DFT results

Within PBEsol, 2H-CuO2Y (remark: doubtful) is found to have a me* of 0.77 mₑ.
Within r2SCAN+D3(BJ), Bi2Se4Sr3Te2 (R-3m, #166) is found to have a me* of 0.21 mₑ.
CdF8Mg3 (Cmmm, #65) (+3% (100) biaxial strain, out-of-plane dimension fixed) was studied in PBEsol, where its me* equals 0.56 mₑ.
Al2Ga2P3Sb (R3m, #160) was studied in MS2 (remark: doubtful), where its me* equals 0.20 mₑ.
barium hexafluoronickelate(IV) (R-3m, #166) ((0001) plane strained biaxially by +3%) was studied in PBEsol (remark: doubtful), where its me* equals 2.15 mₑ.
CuInPbS3 (Ama2, #40) was studied in r²SCAN (remark: doubtful), where its me* equals 0.34 mₑ.
AuCdF5 (P-1, #2) was studied in r²SCAN (remark: doubtful), where its me* equals 4.23 mₑ.
Within mBEEF, BaAu2GeS2Se2 (P21212) is found to have a me* of 0.35 mₑ.
C14H12N2O4 (P-1, #2) (under an applied pressure of 6 GPa) was studied in r2SCAN+D3(BJ) (remark: doubtful: two programs disagree under rVV10), where its me* equals 3.40 mₑ.
Within r2SCAN+D3(BJ), α-tetrathiafulvalene (C6H4S4) (P2_1/c, #14) ((001) plane strained biaxially by +0.5%) (remark: doubtful) is found to have a me* of 1.35 mₑ.
Within GLLB-SC, Na2SeS (P63mc) (+1.6% biaxial strain in the (10-10) plane, other dimensions held) is found to have a me* of 0.49 mₑ.
C2H7N3O2 (P-1, #2) (+2.4% (010) biaxial strain, out-of-plane dimension fixed) was studied in r²SCAN, where its me* equals 3.70 mₑ.
Within sX-LDA, Br3F (Cmc2_1, #36) (under an applied pressure of 2 GPa) is found to have a me* of 0.58 mₑ.
C3H12AlN (R3m) (on the lattice of C3H12GaN) was studied in HSE06+D3(BJ), where its me* equals 1.59 mₑ.
Within r²SCAN, N6Ti3W (Cmc2_1, #36) is found to have a me* of 1.25 mₑ.
Within r²SCAN, Be3HgS4 (P-43m, #215) is found to have a me* of 0.22 mₑ.